DFT results

monoclinic NiCu2AsO6 [C2/c, No. 15] | r2SCAN+U | electron DOS mass m_de 9.5 m₀ | effective density of states in the conduction band at room temperature 7.3e+20 cm^-3 | energy of the next same-spin conduction band above the lowest conduction band 0.51 eV | m_h* 3.9 m₀ | hole DOS mass m_dh 3.6 m₀ | N_V (300 K) 1.7e+20 cm^-3
Rb2NaHoF6 [Fm-3m] | r2SCAN | electron DOS mass m_de 0.51 m₀ | effective density of states in the conduction band at room temperature 9e+18 cm^-3 | energy offset of the second conduction band from the first 1.85 eV | m_h* 6.2 m₀ | hole DOS mass m_dh 20 m₀ | N_V (300 K) 2.3e+21 cm^-3